DFT (r2SCAN) predicts that LaSi2 (space group No. 191) has a width of the hyperbolic range of photon energy of 0.00 eV, a chroma C* of 5, a lightness L* of 82, a redness a* of -1, a yellowness b* of 5 and a least plasma energy over polarisations of 4.27 eV.

r2SCAN+rVV10 predicts that the Ga2TlKTe3(021) surface (space group No. 10) has a surface energy of 0.4 J/m².

DFT (PBEsol) gives SnRh (space group No. 191) a bulk modulus of 153 GPa.

DFT (r2SCAN) predicts that Ru2RbO6 (space group No. 227) has an energy of formation of -1.2 eV per atom.

hybrid DFT (HSE06) gives Be3ZnSe4 (space group No. 115) a volume of 18 Å³ per atom.

r2SCAN+rVV10 predicts that Cd4Sb3As (space group No. 4) has a density of 6.73 g/cm³, an energy above competing phases of 7 meV/atom and a cohesive energy of 2.19 eV/atom.

DFT (r2SCAN) predicts that ZrO3 (space group No. 11) has a bulk modulus of 64 GPa.

r2SCAN+U predicts that Hf2Fe4PbSr4Ba4O16Br6 (space group No. 115) has a volume of 19 Å³ per atom.

r2SCAN with the coupling to phonons predicts that RhNa6H8 (space group No. 225) has a Sommerfeld coefficient γ in r2SCAN of 5.03 mJ/(mol K²).

r2SCAN+rVV10 predicts that GaBe2LiSe4 (space group No. 7) has a lattice thermal conductivity along a at 300 K by the Boltzmann equation in r2SCAN of 14.70 W/(m K), a lattice thermal conductivity along b at 300 K by the Boltzmann equation in r2SCAN of 12.96 W/(m K), a lattice thermal conductivity along c at 300 K by the Boltzmann equation in r2SCAN of 15.50 W/(m K), a free path beyond which half of the heat is carried at 300 K by the Boltzmann equation in r2SCAN of 182.6 nm, a mean lattice thermal conductivity with one isotope of each element at 300 K by the Boltzmann equation in r2SCAN of 15.15 W/(m K) and a share of the heat-carrying phonons' scattering that is by four-phonon collisions at 300 K by the Boltzmann equation in r2SCAN of 5.9 %.

DFT (r2SCAN) gives thiospinel Ti2CuS4 a bulk modulus of 100 GPa.

DFT (r2SCAN) gives RuSiP3 (space group No. 163) an energy of formation of -0.4 eV per atom.

DFT (r2SCAN) gives MnAgSe2 (space group No. 122) a largest atomic moment of 3.96 μB, a magnetisation of 0.47 T, a size of the spin polarisation at Fermi level of 100 % and a lead of parallel spins over the best other order of 100 meV per magnetic atom.

hybrid DFT (HSE06) predicts that Sn4SbPTe4 (space group No. 12) has a calculated band gap of 0.0 eV.

r2SCAN+U gives TiMg4O5 (space group No. 13) (remark: the magnetic order is undecided) a net moment of 0.0 μB per atom.

DFT (r2SCAN) predicts that TiMn5O12 (space group No. 65) (gap: HSE06, wavelength: 193, thickness: 500) has a calculated Kane energy of the transition across the least direct gap of 0.00 eV.

r2SCAN+rVV10 gives CoGeTe (space group P21/c) a bulk modulus of 115 GPa.

DFT (r2SCAN) gives Hg3Ag (space group No. 221) a net moment of 0.0 μB per atom.

DFT (r2SCAN) predicts that TaOBr3 (space group P42/m) has a volume of 33 Å³ per atom.

DFT (r2SCAN) gives ThZnSbN (space group P4/nmm) (temperature: 300) a lattice thermal conductivity in its best direction at 300 K by the Boltzmann equation in r2SCAN of 6.23 W/(m K), a mean lattice thermal conductivity with one isotope of each element at 300 K by the Boltzmann equation in r2SCAN of 4.66 W/(m K), a share of the heat-carrying phonons' scattering that is by four-phonon collisions at 300 K by the Boltzmann equation in r2SCAN of 12.2 %, a free path beyond which half of the heat is carried at 300 K by the Boltzmann equation in r2SCAN of 12.0 nm, a lattice thermal conductivity along a at 300 K by the Boltzmann equation in r2SCAN of 6.23 W/(m K) and a lattice thermal conductivity along b at 300 K by the Boltzmann equation in r2SCAN of 6.23 W/(m K).

r2SCAN+U predicts that Rh2CuAgO4 (space group No. 166) has a density of 7.48 g/cm³ and an energy above competing phases of 0 meV/atom.

DFT (r2SCAN) predicts that the Ti4MgO3(01-15) surface (space group No. 166) has a work function of 3.7 eV.

DFT (r2SCAN) gives Cu2MgGe (space group No. 63) an energy of formation of -0.1 eV per atom.

r2SCAN, from the optical spectrum predicts that Hf5Sc2N8 (space group No. 139) has a plasma energy of the free electrons of 5.09 eV.

r2SCANh, of the electrons alone, at long wavelengths gives ScAu2LuSe2S2 (space group No. 26) a birefringence of 0.391 and a refractive index of 2.750.

DFT (r2SCAN) gives Ni3GeO8 (space group No. 166) (temperature: 300) a lattice thermal conductivity in its best direction at 300 K by the Boltzmann equation in r2SCAN of 61.42 W/(m K), a mean lattice thermal conductivity with one isotope of each element at 300 K by the Boltzmann equation in r2SCAN of 60.01 W/(m K), a share of the heat-carrying phonons' scattering that is by four-phonon collisions at 300 K by the Boltzmann equation in r2SCAN of 2.0 %, a free path beyond which half of the heat is carried at 300 K by the Boltzmann equation in r2SCAN of 153.6 nm, a lattice thermal conductivity along a at 300 K by the Boltzmann equation in r2SCAN of 53.30 W/(m K) and a lattice thermal conductivity along b at 300 K by the Boltzmann equation in r2SCAN of 53.30 W/(m K).

DFT (r2SCAN) gives SnGa2ZnP4 (space group No. 111) a volume of 21 Å³ per atom.

DFT (r2SCAN) predicts that NbTi2B6 (space group No. 166) has a density of 5.34 g/cm³, an energy above competing phases of -7 meV/atom, a cohesive energy of 6.88 eV/atom and a states at Fermi level of 0.23 per eV per atom.

r2SCAN, intrinsic part, bands filled at 300 K gives Ta3In5Pb2Bi5 (space group P4/nmm) a spin Hall conductivity in r2SCAN of 447 ħ/e S/cm and a spin Hall conductivity in r2SCAN with the spin along its own flow of 277 ħ/e S/cm.

DFT (r2SCAN) predicts that the Cs2RbTa3O12B2(021) surface (space group No. 38) has a surface energy of 1.0 J/m².

r2SCAN+rVV10 predicts that LiBa3Zn2Si3 (space group P-62m) has a bulk modulus of 42 GPa.

DFT (r2SCAN) predicts that Al3GaN4 (space group No. 31) has an energy of formation of -1.4 eV per atom.